Computed values

cubic boron nitride, complex of nitrogen-site sulfur and boron-site silicon (SN–SiB), Cs-symmetric defect, net charge 0 by RPBE at r2SCAN's lattice (remark: may depend on the cell's size and k-points) -> d<sub>min</sub>(Si–N) at the defect 1.655 Å
AlN(10-10) (clean surface), Si atom (in C5H16NSi2; bonded to N and 2 C, and to N of the surface) of reacted SiMe3(NHSiMe3) (split into C5H16NSi2 (on Al and N) and CH3 (on Al)), coverage = 0.59/nm2 by r2SCAN+rVV10 (remark: other products may be lower) -> r(Si-N) 1.85 Å, shortest Si-C bond distance 1.86 Å, maximum Si–C bond length 1.87 Å, Si(adsorbate)-N(surface) bond distance 1.75 Å, Δz above the uppermost heavy atom of the adsorbate-free surface 1.8 Å
pristine β-Ga<sub>2</sub>O<sub>3</sub>(010), Si atom (bonded to 2 N and 2 C) of intact adsorbed SiMe2(NMe2)2, coverage = 0.73/nm2 by r2SCAN+rVV10 (remark: the surface is metastable, as it has a lower form; at best metastable, as a reacted form is lower) -> r(Si-N) 1.83 Å, shortest Si-C bond distance 1.85 Å, maximum Si–C bond length 1.88 Å, Δz above the uppermost heavy atom of the adsorbate-free surface 2.7 Å
bare Ti(0001), Si atom (in C4H10NSi; bonded to N and 2 C, and to 2 Ti of the surface) of reacted SiMe2(NMe2)2 (split into C4H10NSi (on Ti), 2 × H (on Ti) and C2H6N (on Ti)), coverage 0.84 per nm² by r2SCAN+rVV10 (remark: other products may be lower) -> r(Si-N) 1.73 Å, shortest Si-C bond distance 1.91 Å, maximum Si–C bond length 1.96 Å, closest Si–Ti contact distance to the surface 2.56 Å, Si-Ti bond length to surface (max) 2.58 Å, Δz above the uppermost heavy atom of the adsorbate-free surface 2.0 Å